Q: What does DFT-r2SCAN give for orthorhombic cerium mercury fluoride (CeHgF6) (space group Pmn21)?
A: The calculated density is 7.22 g/cm3, the signed distance to the hull of all other phases (positive above) is -11 meV atom⁻¹ and the atomisation energy per atom is 4.32 eV per atom.

Task: estimate the DFT-r2SCAN result for orthorhombic yttrium scandium selenide (YScSe3) (space group Pnma).
Answer: calculated density 5.07 g/cm3, signed distance to the hull of all other phases (positive above) 22 meV atom⁻¹ and atomisation energy per atom 5.21 eV per atom

Q: What does r²SCAN+rVV10 give for monoclinic potassium manganese sulfide (K2Mn3S4) (space group C2/m)?
A: The calculated density is 3.01 g/cm3, the signed distance to the hull of all other phases (positive above) is 34 meV atom⁻¹ and the atomisation energy per atom is 3.99 eV per atom.
Experimentally, K2Mn3S4 (orthorhombic) has a density of 2.85 g/cm³ (single crystal, pycnometry).

Q: What does r²SCAN+rVV10 give for cubic H6Rb2Si (space group Fm-3m)?
A: The calculated density is 2.63 g/cm3, the signed distance to the hull of all other phases (positive above) is -54 meV atom⁻¹ and the atomisation energy per atom is 2.55 eV per atom.

Task: estimate the DFT-r2SCAN result for hexagonal barium zinc oxide (BaZnO2) (space group P63/mmc).
Answer: calculated density 4.53 g/cm3, signed distance to the hull of all other phases (positive above) 201 meV atom⁻¹ and atomisation energy per atom 4.34 eV per atom

Q: What does DFT-r2SCAN give for tetragonal intermetallic Mg15Ni2 (space group I4/mmm)?
A: The calculated density is 2.27 g/cm3, the atomisation energy per atom is 2.08 eV per atom and the N(EF) is 0.339 per eV per atom.

Q: What does DFT-r2SCAN give for CGaMo2 MAX phase (space group P63/mmc)?
A: The calculated density is 8.58 g/cm3, the signed distance to the hull of all other phases (positive above) is 45 meV atom⁻¹, the atomisation energy per atom is 5.55 eV per atom and the N(EF) is 0.54 per eV per atom.
When it is measured, the density is 8.79 g/cm³ (theoretical density from lattice parameters).

Q: What does r²SCAN+U give for tetragonal manganese chromium molybdenum oxide (MnCrMoO6) (space group P42nm)?
A: The calculated density is 5.43 g/cm3 and the signed distance to the hull of all other phases (positive above) is 15 meV atom⁻¹.

Q: What does DFT-r2SCAN give for Tl7Fe2O2Cl8 (space group I4/mmm)?
A: The calculated density is 6.46 g/cm3, the atomisation energy per atom is 3.34 eV per atom and the N(EF) is 0.079 per eV per atom.

Task: estimate the DFT-PBE result for Sc2RuSi (space group Fm-3m).
Answer: calculated density 5.34 g/cm3, signed distance to the hull of all other phases (positive above) 145 meV atom⁻¹, atomisation energy per atom 5.48 eV per atom and N(EF) 0.48 per eV per atom

Q: What does DFT-r2SCAN give for monoclinic B2HfO6Pb (space group P21)?
A: The calculated density is 7.17 g/cm3 and the atomisation energy per atom is 6.55 eV per atom.

Q: What does DFT-r2SCAN give for rhombohedral copper iron oxide (Cu3Fe3O8) (space group R-3m)?
A: The calculated density is 5.65 g/cm3, the signed distance to the hull of all other phases (positive above) is 34 meV atom⁻¹, the atomisation energy per atom is 4.66 eV per atom and the N(EF) is 0.43 per eV per atom.